HSE06 run on Sr3CuAg2As3 (R32) finished: vL (polycrystal) = 4.136 km/s, aggregate shear-wave velocity VS = 2.388 km/s, Debye temperature derived from elastic moduli = 271.4 K
HISS run on ordered CuIn0.5Al0.5Se0.5S1.5 (P1) finished: vL (polycrystal) = 5.099 km/s, aggregate shear-wave velocity VS = 2.661 km/s, Debye temperature derived from elastic moduli = 323.2 K
PBEsol run on ZnCd2Al2Se6 (P1) finished: vL (polycrystal) = 3.565 km/s, aggregate shear-wave velocity VS = 1.914 km/s, Debye temperature derived from elastic moduli = 215.5 K
PBEsol run on CdBeGeS3O (P1) finished: vL (polycrystal) = 4.929 km/s, aggregate shear-wave velocity VS = 2.632 km/s, Debye temperature derived from elastic moduli = 331.9 K